First-principles data

1. amorphous InGaZnO4 quenched at 3 K/ps, mean spectrum of 32 random O atoms, defect-free, 1 eV broadening, energy axis calibrated against the measured ZnO peak: r²SCAN with a full core hole (remark: not checked against measurements; a learned potential made the glass) absorption cross-section at the only O K-edge peak 0.98 Mb